Calculated properties

## PtSSe in P3m1, +1.5% biaxial strain in the (0001) plane
r²SCAN+rVV10 results
average volume per atom: 20 Å³ per atom

## tetragonal Y3O4Br in P4/mmm, No. 123
PBEsol results
remark: without LO-TO splitting
ω_max(Γ): 556 cm⁻¹